DFT results

compound; system; method; remark; desorption energy of the gaseous product [eV]
α-cristobalite SiO2(101) with 4.9 single silanols per nm²; "etch step (*O)2SiF2 + HCl(g) + H2O(g) → (*O)SiClF2 + *OH + H2O(g) (HCl breaking the Si-O back bond, with H2O as the proton's relay; once the site has reacted with 1 HF), 1.63 nm² cell"; rev-vdW-DF2//r²SCAN+rVV10; "not checked against measurements; a better way to the gas may need less"; 0.60